Formula & Case & Method & Remark & Result \\
\hline
a-SiO2 (4.1 OH/nm²) & reaction O-H* + SiH3Me → O-SiH2Me* + H2 (first ligand exchange), 1.45 nm² surface cell & rev-vdW-DF2//r2SCAN+rVV10 & r2SCAN+rVV10 missed its lab check on barriers; one patch of a glass that a learned potential made & activation energy from the adsorbed state 1.48 eV; transition state energy ETS referenced to the non-interacting reactants 0.98 eV; reverse activation barrier Ea,r with respect to the adsorbed products 2.12 eV; effective activation barrier E_eff (maximum height of any state above any preceding state, desorption included) 1.48 eV \\
Si(111) whose top-layer Si atoms each carry one H & etch step (*Si)2Si(OH)2 + H2O(g) + H2O(g) → (*Si)Si(OH)3 + *SiH + H2O(g) (H2O breaking the Si-Si back bond, with a second H2O as the proton's relay; once the site has reacted with 1 H2O), surface unit cell of 1.15 nm² & HSE06-D3(BJ)//r2SCAN+rVV10 with a ωB97M-V cluster correction & r2SCAN+rVV10 missed its lab check on barriers; a higher saddle may lie on the way; other bonds change too & ETS − E_intermediate 1.89 eV; apparent activation barrier relative to the separated reactants 0.56 eV; reverse barrier from an intermediate 1.72 eV \\
clean (100)-oriented TiN surface & reaction [C6H5N]H* + Ru(EtCp)(dmpd) → [C6H5N]Ru(EtCp)* + Hdmpd (Ru(EtCp)(dmpd) = (2,4-dimethylpentadienyl)(ethylcyclopentadienyl)ruthenium) at a full inhibitor layer of aniline (bound by aniline → C6H6N* + ½ H2; 4.5 per nm²), less one molecule per cell,, 1.78 nm² surface unit cell & optB88-vdW//r2SCAN+rVV10 & not checked against measurements; from a constrained structure, not a true saddle; its electronic state is in doubt & activation barrier from the adsorbed state 4.81 eV \\
a-HfO2 surface, no adsorbates & etch step *HfBr3 + HBr(g) → *HfBr3-Br + H (on 1 O) (HBr splitting its H-Br bond; once the site has reacted with 3 HBr), surface unit cell of 1.19 nm² & ωB97M-V//r2SCAN+rVV10 & not checked against measurements; a higher saddle may lie on the way; a lower path may exist; a surface atom is also pulled from its site; one patch of a glass that a learned potential made; the saddle covers only a later part of the step; the saddle may be that of another motion & barrier height measured from the initial state of the reaction path 0.00 eV; apparent activation barrier relative to the separated reactants -0.68 eV; effective activation energy Ea,eff (largest uphill climb from any state to a later one) 0.00 eV \\
Si0.5Ge0.5(100) with each Si–Ge dimer capped by OH at Si and H at Ge, alternating sides along the row & etch step (*Ge)(*GeH)(*Si)Si(OH) + HF(g) → (*Ge)(*GeH)SiF(OH) + *SiH (HF breaking the Si-Si back bond), reacting Si initially bonded to O (1.66 Å), Si (2.36 Å), Ge (2.40 Å) and Ge (2.47 Å), breaking the 2.36 Å bond, cell area 1.22 nm² & RPBE//r2SCAN+rVV10 & r2SCAN+rVV10 missed its lab check on barriers; one random arrangement of the alloy & activation energy from the adsorbed state 1.77 eV; transition state energy ETS referenced to the free reactants 1.41 eV; Ea,rev 1.92 eV \\
amorphous Si3N4 with surface densities of 4.3 NH2 and 4.3 NH per nm² & reaction hexyne → C6H10* (in which the surface's Si-N bond parts; hexyne = 3-hexyne), 1.16 nm² surface unit cell & r2SCAN+rVV10 & this method missed its lab check on barriers; its edge-sharing tetrahedra may be unusually reactive; one patch of a glass that a learned potential made; the adsorbed and transition states count from slightly different forms of the surface; the reference surface relaxed to a lower form; the slab has a lower form; the surface rearranged as it relaxed & activation barrier from the adsorbed state 2.00 eV \\
bare W(110) & reaction C3H9Si* + H2O → C3H10Si + OH* at a full inhibitor layer of chlorotrimethylsilane (bound by SiMe3Cl → SiC3H9* + Cl*; 2.0 per nm²), 1.48 nm² cell & r2SCAN+rVV10 & this method missed its lab check on layers' densities and losses; includes a rearrangement of the surface; the products lie above the transition state & activation barrier from the adsorbed state 0.38 eV \\
bare Ru(0001) & reaction thiophene → C4H4S* (with its ring open), 1.01 nm² cell & optB88-vdW//r2SCAN+rVV10 & r2SCAN+rVV10 missed its lab check on barriers & activation barrier from the adsorbed state 0.25 eV; ΔETS (vs. separated reactants) -2.19 eV \\